Simulation summary

| crystal | space group | case | method | remark | result |
|---|---|---|---|---|---|
| the D022 Al3Nb(112) / 7 atomic planes of N-terminated rock-salt TiN(111) / D022 Al3Nb(112) junction | - | listed from the bottom up, matched at 3:10:3 surface cells, strained by up to 3.1%, each crystal's close-packed rows turned from the last one's by 28° then 28°, the two leads aligned | RPBE | the same calculation in r2SCAN missed its lab check; an idealized interface; a lower structure may exist | work of adhesion (between the TiN and the upper Al3Nb) 2.49 J/m² |
| Co–Ni pair (neutral atoms, isolated) | - | lowest electronic state found, interaction energy divided by the bare nuclear Coulomb repulsion | scalar-relativistic r2SCAN | not checked against measurements; r2SCAN's free Co atom has a configuration that isn't the lowest in CCSD(T) | screening function (0.8 Å apart) 0.0145; screening function (0.9 Å apart) 0.00974; screening function (1 Å apart) 0.00639; screening function (1.1 Å apart) 0.00407; screening function (1.2 Å apart) 0.00257; screening function (1.3 Å apart) 0.00159 |
| the 180° domain wall on (010) in polar orthorhombic (Pca21) Hf0.5Zr0.5O2 | - | with the tetragonal pattern kept and the polar layers in register, cations ordered in planes that alternate along c, at -2% biaxial strain across the polar axis | LDA on r2SCAN+rVV10 geometries | not checked against measurements | wall energy 386.9 mJ/m²; barrier for the whole wall to move one step (with oxygen staying in its cation tetrahedron) 68.8 mJ/m² |
| (2×2)-O_fcc/Ir(111) at θ_O = 0.25 | - | surface Ir atom (bonded to 9 Ir, and to S of the adsorbate; 1.2 Å below the adsorbate-free surface's top heavy atom) beside intact adsorbed H2S, 0.98 nm⁻² coverage | r2SCAN+rVV10 | - | shortest bond length Ir-Ir 2.73 Å; longest bond length Ir-Ir 2.75 Å; bond length Ir-S (to the adsorbate) 2.33 Å |
| H at an interstitial site in amorphous Ga-Zn oxide (Ga:Zn = 1:2 at. ratio) | - | simulation cell of 156 atoms, sample ID 6 | DD-PBE0 + transition-state theory with r2SCAN prefactors | a learned potential made the glass; the activation energy is too high, to judge by measurements; a lower path may be missing | activation energy of the defect's diffusivity (charge +1, 100 to 400 °C) 1.25 eV; log10 of the diffusivity's Arrhenius prefactor in cm²/s (charge +1, 100 to 400 °C) -0.6 |
| bare Mo(110) slab | - | reaction CF3C2H4SH → C3H4F3S* + H* (by C-H scission), 1.12 nm² periodic slab model | r2SCAN+rVV10 | - | C-H distance at the transition state (a bond that the reaction breaks) 1.51 Å; lower bound on the transition state's imaginary frequency 1048 cm-1 |
| aqueous cleavage of the Si-O bond of Si(OH)3-OSiH3 (a cluster model of SiO2) by water (helped by acetic acid) | - | 3 additional explicit water molecules, 1 M etchant, associative mechanism | PBE0-D3(BJ)/SMD//B3LYP-D4 | this method missed its lab check | Gibbs energy of the reactant complex relative to the separated reactants (25 °C) 6.5 kJ/mol; Gibbs energy of the first transition state relative to the separated reactants (Si-O forms, 25 °C) 62.9 kJ/mol; Gibbs energy of the first intermediate relative to the separated reactants (adduct, 25 °C) 56.1 kJ/mol; Gibbs energy of the second transition state relative to the separated reactants (H transfer, 25 °C) 69.8 kJ/mol; Gibbs energy of the second intermediate relative to the separated reactants (adduct, 25 °C) 72.0 kJ/mol; Gibbs energy of the third intermediate relative to the separated reactants (adduct, 25 °C) 71.7 kJ/mol |
| TaN (tantalum nitride) | P-6m2 | nickel diffusion by exchange with a vacancy, occupying the N lattice site, associated with a missing N atom | optB86b-vdW on r2SCAN geometries | the same calculation in r2SCAN missed its lab check; may not be converged with the cell's size | activation energy of diffusion at a fixed vacancy concentration 1.95 eV |
| amorphous gallium-zinc oxide (1:5 Ga:Zn) | - | O atom (bonded to 4 Zn; 2.47 Å from the defect) at interstitial H (charge +1; as a hydroxyl; nearest metals Zn at 2.3 Å, Zn at 2.4 Å, Zn at 2.5 Å, Zn at 2.7 Å and Zn at 2.7 Å) | r2SCAN | not checked against measurements; a learned potential made the glass; includes a lasting rearrangement of the glass; without the cell's charged background, about 0.2 eV higher per unit of positive charge; with the core hole its sign may differ | initial-state O 1s binding-energy shift (relative to its element's mean in the defect-free film) -0.18 eV; initial-state O 1s binding-energy shift (relative to the same atom without the defect) 0.02 eV |
| a-InGaZnO4 model prepared by cooling at 3 K/ps | - | O atom (bonded to 2 In, 1 Ga and 1 Zn; 2.70 Å from the defect) at an O vacancy holding one H (charge -1; as H on metal; the missing O was bonded to 2 Ga and 1 Zn; nearest metals Zn at 1.4 Å, Ga at 1.4 Å, Ga at 2.0 Å, Zn at 3.4 Å and Zn at 3.7 Å) | r2SCAN | not checked against measurements; a learned potential made the glass; it may ionize in a larger cell; metals trap two of the electrons, and in HSE06 such forms are almost never as stable as charge +1; without the cell's charged background, about 0.2 eV higher per unit of positive charge; with the core hole its sign may differ | initial-state O 1s binding-energy shift (relative to its element's mean in the defect-free film) 0.01 eV; initial-state O 1s binding-energy shift (relative to the same atom without the defect) -0.41 eV |
| gas-phase dissociation Ti(NEtMe)2⁻ → Ti(NEtMe)⁻ + NEtMe | - | - | ωB97M-V//ωB97X-D3(BJ) | not checked against measurements; spin-contaminated | dissociation energy at 0 K 3.09 eV |
| monoclinic ZrO2(-111), hydroxylated (4.5 bridging OH per nm²) | - | H2O adsorbed on a full inhibitor layer of acetic acid (bound by AcOH + OH* → C2H3O2* + H2O; 4.5 per nm²), 1.33 nm² periodic slab model | optB88-vdW//r2SCAN+rVV10 | r2SCAN+rVV10 missed its lab check on layers' densities and losses | molecular adsorption energy (negative if bound) -1.17 eV |